First-principles data

An O atom (neighbours Ga at 1.87 Å (which has 4 O), In at 2.07 Å (5 O), In at 2.14 Å (5 O); 2.31 Å from the defect) at an O vacancy holding one H (charge +1; as H on metal; the missing O was bonded to 2 In and 1 Ga; nearest metals Ga at 1.9 Å, In at 2.1 Å, In at 2.5 Å, Ga at 3.5 Å and In at 3.5 Å) in non-crystalline InGaZnO4 formed by cooling at 270 kelvin per picosecond was studied in r2SCAN ΔSCF (remark: not checked against measurements; a learned potential made the glass; without the cell's charged background, about 0.2 eV higher per unit of positive charge), where its core-level O 1s binding-energy shift (relative to its element's mean in the defect-free film) equals 0.53 eV.